First-principles data

formula	space group	system	method	remark	result
bare (010) surface of NiSi (space group Pnma, b < a and b < c)	-	Cl atom (bonded to Al, and to Si of the surface) of intact adsorbed AlCl3, adsorbed at a surface density of 0.89 × 10¹⁴ per cm²	r2SCAN ΔSCF on r2SCAN+rVV10 geometries	its lab check passed, but had no case like this; the thin slab distorts; the surface is metastable, as it has a lower form	chlorine 2p3/2 electron binding energy below the Fermi level after calibration against a single experimental peak 199.52 eV
MoOCl₄ adsorbed on the Mo(110) surface precovered with 10.7 × 10^14 O atoms/cm²	-	1.12 nm² surface supercell	RPBE//rev-vdW-DF2	the same calculation in rev-vdW-DF2 missed its lab check on clean surfaces; the layer rearranges into a higher form than its reference, and a lower one may exist; a pose with a barely broken bond is lower; an adsorbed state may be short-lived; it may split as it lands; the layer has a lower arrangement that the search missed	chemisorption or physisorption energy (negative if bound) -0.52 eV; adsorption energy relative to that on the clean surface (positive = destabilized) 3.36 eV
interstitial Mg in amorphous LaAlO₃	-	net charge +2, mean of the cells	HSE06 on r2SCAN geometries	not checked against measurements; a learned potential made the glass; a lower path may be missing	barrier to diffuse 10 Å from its lowest-energy site 2.88 eV
a-InZnO (In:Zn = 5:1)	-	In atom (bonded to 6 O; 2.56 Å from the defect) at interstitial H (charge -1; as a hydroxyl; nearest metals In at 2.4 Å, In at 2.6 Å, In at 2.6 Å, In at 2.9 Å and In at 3.0 Å)	r2SCAN meta-GGA	such values missed their lab check, which had only other elements; a learned potential made the glass; it may ionize in a larger cell; metals trap two of the electrons, and in HSE06 such forms are almost never as stable as charge +1; includes a lasting rearrangement of the glass; the sign means little, as η is near 1	¹¹⁵In C_Q 172 MHz; asymmetry parameter of the nuclear quadrupole interaction 0.95
aqueous cleavage of the Si-O bond of SiF3-OSi(CH3)3 (a cluster model of a silylated oxide or low-k film) by HF with H3O⁺	-	explicit solvation by 3 extra waters, 1 molar etchant in preassociated form, associative channel	ωB97M-V/C-PCM//B3LYP-D4	this method missed its lab check	Gibbs energy of the third reaction intermediate (adduct) minus the summed Gibbs energies of the individual reactants at 25 °C 30.8 kJ/mol; G_rel of the 4th TS (Si–O bond-breaking step, 25 °C, separated reactants as reference) 56.5 kJ/mol; ΔG of the product complex vs. separated reactants (25 °C) 44.3 kJ/mol
Cu	Fm3̄m, No. 225	substitutional-interstitial Ru-N pair (Ru on the Cu site), cell with 108 lattice sites, defect–defect distance 3.12 Å, 3 bridging host atoms, N 6-fold coordinated to Cu	PBEsol on rescaled r2SCAN geometries	not checked against measurements	binding energy Eb (positive values indicate an attractive interaction) -0.102 eV
an O vacancy near the interface of amorphous SiO2 on amorphous InGaZnO4	-	0.7 Å into the amorphous InGaZnO4 from interface 2, at a site bonded to 1 In + 1 Si + 1 Zn	HSE06 hybrid DFT	one site in one model	M_tot (spin) for charge state +2 0.00 μB; minimum Zn-In distance across the vacancy (q = +2) 3.46 angstrom
Mo(NH)F₃_ads → MoF₃_ads + NH_ads on Mo₂N(001) (β phase, Mo/N surface termination)	-	-	harmonic transition-state theory on optB88-vdW//rev-vdW-DF2	the same calculation in rev-vdW-DF2 missed its lab check on barriers	log₁₀ of the forward rate constant kf (s⁻¹) at 200 °C -3.8; log₁₀ of the forward rate constant kf (s⁻¹) at 300 °C -0.9; log₁₀ of the forward rate constant kf (s⁻¹) at 400 °C 1.2; log₁₀(k_−1/s⁻¹), reverse step, per site with θ = 1 for each reacting adsorbate, T = 300 °C 4.0
AlHMe2 adsorbed on bare C54-TiSi2(001)	-	coverage 0.64 per nm², intact	r2SCAN+rVV10	not checked against measurements; the thin slab distorts; counts from the monomer, though the vapour can be largely dimers; the surface is metastable, as it has a lower form; at best metastable, as a reacted form is lower in r2SCAN+rVV10	E_slab+ads − E_slab − E_ads,free -2.25 eV
clean (101) facet of anatase-phase TiO₂	-	ordered monolayer of the carboxylic acid C5H10O2 (R-COOH → RCOO* + H*, R = butyl, H* on a surface anion)	optB88-vdW on rev-vdW-DF2 geometries	not checked against measurements; a small difference, which magnifies errors	incremental reaction energy per added molecule (2.58 → 3.45 nm⁻², negative if exothermic) -1.7 eV
TiN(001)/a-SiO₂/TiN(001) stack with 1.7 × 10¹⁴ cm⁻² of additional O	-	the stack's interface 1	DFT (PBEsol)	one small model of the interface; the same calculation in HSE06 failed its lab check	electron barrier height ΦB,n at the electrode/oxide interface 2.19 eV
H_i in an amorphous-HfO₂ stack bounded by W(110) electrodes, with 6.2 more O atoms per nm²	-	electrode side of interface 1, 3.8 Å from the interface, 8.8×10¹³ /cm²	DFT (PBEsol)	one site in one model; only its sign was checked against measurements	shift in electron barrier height (positive if the EWF increases) 0.00 eV
formation of H₂* and Ir* from IrH* and H* on the Si-terminated (011) surface of IrSi (lattice constants b < a < c)	-	-	rev-vdW-DF2	this method missed its lab check; a stray imaginary mode, so a lower structure may lie near; a lower minimum lies just before the saddle; no saddle was found on the path	proposed-path barrier height with the reactants adsorbed far apart as the zero of energy 0.94 eV
the reactant complex of the gas-phase reaction CoCp(CO) + SiH3NHSiH3 → CoH(N(SiH3)2)Cp(CO)	-	triplet; second reactant: a molecular model of an imide bridge; surface modeled: silicon nitride	ωB97X-D3(BJ)	-	length of the H–N bond that is cleaved in the reaction 1.01 angstrom; H-N Mayer bond order (bond broken by the reaction) 0.90; Co–H distance (bond formed in the reaction) 2.71 angstrom; Mayer bond order of the Co–H bond formed in the reaction 0.02; Co–N distance (bond formed in the reaction) 2.38 angstrom; Mayer bond order of the Co–N bond formed in the reaction 0.17
α-quartz SiO₂	P3₂21, No. 154	sulfur substitutional on oxygen adjacent to a gallium substitutional on silicon (S_O–Ga_Si), charge -1, atom: S with 1 Si at 2.04 Å and 1 Ga at 2.20 Å, part of the defect	HSE06 ΔSCF on r2SCAN geometries	such values missed their lab check, which had only other elements	S 2p binding energy minus that of sulfur substituting for oxygen in charge state 0 -1.52 eV
the gas-phase reaction SeCl(NEtMe) → SeCl + NEtMe	-	-	CCSD(T)//PBE0-D3(BJ)	not checked against measurements	bond-breaking enthalpy at 298 K 234.2 kJ/mol